DFT results

## AgHg2AlS4 [I-42m]
DFT-r2SCAN results
isochoric specific heat at 298 K: 0.274 J/(g K)

## ScF3 [P6/mmm], electrons
HSE06 + spin-orbit coupling results
Seebeck coefficient at 900 K (doping 1e+18 per cm³): -809 μV/K
Seebeck coefficient at 900 K (doping 1e+19 per cm³): -610 μV/K
Seebeck coefficient at 900 K (doping 1e+20 per cm³): -412 μV/K
Seebeck coefficient at 900 K (doping 1e+21 per cm³): -215 μV/K

## trigonal barium palladium tungsten oxide BaPdWO₆ [P312, #149]
DFT-r2SCAN results
rms displacement along one axis at 298 K (Ba): 0.104 Å
rms displacement along one axis at 298 K (Pd): 0.079 Å
rms displacement along one axis at 298 K (W): 0.080 Å
rms displacement along one axis at 298 K (O): 0.106 Å

## monoclinic Ag₂BaGeSe₂S₂ [C2, #5], conduction electrons
HSE06 + spin-orbit coupling results
highest power factor over relaxation time (300 K): 5.2 ×10¹⁰ W/(m K² s)
highest power factor over relaxation time (600 K): 15 ×10¹⁰ W/(m K² s)
highest power factor over relaxation time (900 K): 26 ×10¹⁰ W/(m K² s)

## cubic MgGeF₆ (magnesium hexafluorogermanate) [Fm3̄m, #225], conduction electrons
r2SCAN + spin-orbit coupling results
Seebeck coefficient at 300 K (doping 1e+18 per cm³): -428 μV/K
Seebeck coefficient at 300 K (doping 1e+19 per cm³): -235 μV/K
Seebeck coefficient at 300 K (doping 1e+20 per cm³): -81 μV/K

## hexagonal tin niobium sulfide SnNb₃S₆ [P6₃/mcm, #193]
r2SCAN + spin-orbit coupling results
remark: The undoped crystal's own electrons and holes change the coefficient by 10 μV/K or more up to 10²¹ per cm³ at 300 K, up to 10²¹ at 600 K and up to 10²¹ at 900 K, and the second set's often at heavier doping and lower temperature too. Those values hang on the overlap, and on giving electrons and holes the same relaxation time. r2SCAN can close a real gap. HSE06 gives these bands no gap
undoped carriers of each sign (300 K): 2.9e+21 per cm³
undoped carriers of each sign (600 K): 2.9e+21 per cm³
undoped carriers of each sign (900 K): 2.9e+21 per cm³

## delta′-strontium metasilicate [P2₁/c, #14]
DFT-r2SCAN results
isochoric specific heat at 298 K: 0.532 J/(g K)

## AgAlO2 [Pna21]
DFT-r2SCAN results
strongest infrared line: 847 cm-1
strongest infrared line's intensity: 360 km/mol
total infrared intensity: 2286 km/mol
highest polar longitudinal frequency: 911 cm-1

## LaAuO3 [Pbcm], electrons
r2SCAN + spin-orbit coupling results
highest power factor over relaxation time (300 K): 9.7 ×10¹⁰ W/(m K² s)
highest power factor over relaxation time (600 K): 18 ×10¹⁰ W/(m K² s)
highest power factor over relaxation time (900 K): 26 ×10¹⁰ W/(m K² s)

## cubic tantalum ruthenium arsenide TaRuAs [F4̄3m, #216], 600 K
DFT-r2SCAN results
lattice thermal conductivity: 13 W/(m K)
isotopically pure lattice thermal conductivity: 13 W/(m K)
lattice thermal conductivity in 100 nm grains: 9.0 W/(m K)
lattice thermal diffusivity: 5.6 mm²/s
isochoric heat capacity: 2.34 MJ/(m³ K)
heat capacity weighted anharmonic linewidth percent of frequency: 0.79

## tetragonal calcium ruthenium arsenide CaRu₂As₂ [I4/mmm, #139]
HSE06 + spin-orbit coupling results
undoped Seebeck coefficient (a, 300 K): -1 μV/K
undoped Seebeck coefficient (a, 600 K): -2 μV/K
undoped Seebeck coefficient (a, 900 K): -3 μV/K
undoped Seebeck coefficient (c, 300 K): -1 μV/K
undoped Seebeck coefficient (c, 600 K): -2 μV/K
undoped Seebeck coefficient (c, 900 K): -2 μV/K

## trigonal GaGeAsSe [P3m1, #156]
r2SCAN+rVV10 results
mean on site force constant (Ga): 155 N/m
mean on site force constant (Ge): 197 N/m
mean on site force constant (As): 157 N/m
mean on site force constant (Se): 129 N/m

## trigonal barium iridium oxide Ba₅Ir₂O₉ [P321, #150], 300 K
DFT-r2SCAN results
lattice thermal conductivity: 1.7 W/(m K)
isotopically pure lattice thermal conductivity: 1.8 W/(m K)
lattice thermal conductivity in 100 nm grains: 1.4 W/(m K)
lattice thermal diffusivity: 0.83 mm²/s
isochoric heat capacity: 2.11 MJ/(m³ K)
heat capacity weighted anharmonic linewidth percent of frequency: 2.0

## tetragonal Ca₂Ba₂As₂O [I4/mmm, #139], hole-type charge carriers
HSE06 + spin-orbit coupling results
Seebeck coefficient at 600 K (doping 1e+18 per cm³): 479 μV/K
Seebeck coefficient at 600 K (doping 1e+19 per cm³): 285 μV/K
Seebeck coefficient at 600 K (doping 1e+20 per cm³): 125 μV/K
Seebeck coefficient at 600 K (doping 1e+21 per cm³): 57 μV/K

## BaZn2 [C2/c]
DFT-r2SCAN results
highest mode slope: 8.9 cm-1/GPa
highest mode Gruneisen parameter: 2.00
least Gruneisen parameter of modes from 50 cm-1: 0.5
bulk modulus: 31 GPa

## orthorhombic MnCuSbS₄ [Imma, #74], 300 K
DFT-r2SCAN results
median free path (heat carriers): 82 nm
median speed (heat carriers): 2.7 km/s
median lifetime (heat carriers): 22 ps

## nitratine (NaNO3) [R-3c], electrons
HSE06 + spin-orbit coupling results
Seebeck coefficient at 900 K (doping 1e+18 per cm³): -752 μV/K
Seebeck coefficient at 900 K (doping 1e+19 per cm³): -554 μV/K
Seebeck coefficient at 900 K (doping 1e+20 per cm³): -357 μV/K
Seebeck coefficient at 900 K (doping 1e+21 per cm³): -168 μV/K

## arsenopyrite-type FeSbS, 600 K
DFT-r2SCAN results
frequency below which heat is carried in 100 nm grains (50%): 86 cm-1
frequency below which heat is carried in 100 nm grains (90%): 172 cm-1

## ThRh2 [P63/mmc], holes
HSE06 + spin-orbit coupling results
Seebeck coefficient at 900 K (doping 1e+18 per cm³): 12 μV/K
Seebeck coefficient at 900 K (doping 1e+19 per cm³): 12 μV/K
Seebeck coefficient at 900 K (doping 1e+20 per cm³): 15 μV/K
Seebeck coefficient at 900 K (doping 1e+21 per cm³): 30 μV/K

## Ca4As2S [I-42d], at 600 K
DFT-r2SCAN results
lattice thermal conductivity (a): 1.0 W/(m K)
lattice thermal conductivity (b): 1.0 W/(m K)
lattice thermal conductivity (c): 1.3 W/(m K)

## hexagonal ordered Ba₀.₅Ca₀.₅As [P6̄m2, #187]
r2SCAN + spin-orbit coupling results
remark: The undoped crystal's own electrons and holes change the coefficient by 10 μV/K or more up to 10¹⁸ per cm³ at 300 K, up to 10¹⁹ at 600 K and up to 10²⁰ at 900 K, and the second set's often at heavier doping and lower temperature too. Those values, of which some even have their sign reversed, hang on the gap, and on giving electrons and holes the same relaxation time. r2SCAN usually makes a gap too narrow. HSE06 gives these bands a gap of 0.44 eV
undoped conductivity over relaxation time (a, 300 K): 0.039 ×10¹⁸ per Ω m s
undoped conductivity over relaxation time (a, 600 K): 0.41 ×10¹⁸ per Ω m s
undoped conductivity over relaxation time (a, 900 K): 1.2 ×10¹⁸ per Ω m s
undoped conductivity over relaxation time (c, 300 K): 0.18 ×10¹⁸ per Ω m s
undoped conductivity over relaxation time (c, 600 K): 2.0 ×10¹⁸ per Ω m s
undoped conductivity over relaxation time (c, 900 K): 6.1 ×10¹⁸ per Ω m s

## Ag2Al2TeS3 [C2]
DFT-r2SCAN results
remark: signs depend on the cell's orientation
second-harmonic coefficient (d23): -9.43 pm/V
second-harmonic coefficient (d14): -7.46 pm/V
second-harmonic coefficient (d22): -6.69 pm/V
second-harmonic coefficient (d16): -0.62 pm/V

## monoclinic ordered Mg₀.₂₅Zn₀.₇₅S [Pm, #6], 600 K
DFT-r2SCAN results
lattice thermal conductivity within one 100 nm grain (a): 3.5 W/(m K)
lattice thermal conductivity within one 100 nm grain (b): 4.3 W/(m K)
lattice thermal conductivity within one 100 nm grain (c): 3.3 W/(m K)

## monoclinic gold fluoride Au₃F₈ [P2₁/c, #14], 300 K
r2SCAN+rVV10 results
cubic forces at classical thermal displacements percent of harmonic: 18
four phonon percent of heat carrying phonons scattering: 15
tunnelling percent of conductivity: 16

## tetragonal Mg₂AgAu₄Zn intermetallic [P4/mmm, #123]
PBEsol + spin-orbit coupling results
phonon energy below which half of the resistivity at 77 K lies: 7.1 meV

## triclinic ruthenium molybdenum selenide RuMo₂Se₄ [P1̄, #2], conduction electrons
HSE06 + spin-orbit coupling results
highest power factor over relaxation time (300 K): 7.1 ×10¹⁰ W/(m K² s)
highest power factor over relaxation time (600 K): 18 ×10¹⁰ W/(m K² s)
highest power factor over relaxation time (900 K): 24 ×10¹⁰ W/(m K² s)

## orthorhombic La₂NCl₃ [Ibam, #72]
DFT-r2SCAN results
remark: without LO-TO splitting
highest zone-center phonon: 559 cm⁻¹

## PrSF [P4/nmm]
DFT-r2SCAN results
mean longitudinal polar phonon: 43 meV

## cubic thorium rhodium antimonide ThRhSb [F4̄3m, #216]
r2SCAN+rVV10 and r2SCAN results
remark: signs depend on the cell's orientation
piezoelectric stress coefficient (e14): 0.26 C/m²

## Hg2Cd2ZnTe5 [I-4m2], holes
r2SCAN + spin-orbit coupling results
remark: The undoped crystal's own electrons and holes change the coefficient by 10 μV/K or more up to 10¹⁹ per cm³ at 600 K and up to 10¹⁹ at 900 K, and the second set's often at heavier doping and lower temperature too. Those values, of which some even have their sign reversed, hang on the gap, and on giving electrons and holes the same relaxation time. r2SCAN usually makes a gap too narrow. HSE06 gives these bands a gap of 0.60 eV
Seebeck coefficient at 300 K (doping 1e+18 per cm³): 408 μV/K
Seebeck coefficient at 300 K (doping 1e+19 per cm³): 233 μV/K
Seebeck coefficient at 300 K (doping 1e+20 per cm³): 93 μV/K
Seebeck coefficient at 300 K (doping 1e+21 per cm³): 29 μV/K

## orthorhombic Mn₂Fe₃Al₃ intermetallic [Immm, #71]
DFT-r2SCAN results
mean on site force constant (Mn): 144 N/m
mean on site force constant (Fe): 136 N/m
mean on site force constant (Al): 144 N/m

## monoclinic barium indium phosphide Ba₃In₂P₄ [C2/c, #15], conduction electrons
HSE06 + spin-orbit coupling results
Seebeck coefficient at 300 K (doping 1e+18 per cm³): -504 μV/K
Seebeck coefficient at 300 K (doping 1e+19 per cm³): -314 μV/K
Seebeck coefficient at 300 K (doping 1e+20 per cm³): -169 μV/K
Seebeck coefficient at 300 K (doping 1e+21 per cm³): -68 μV/K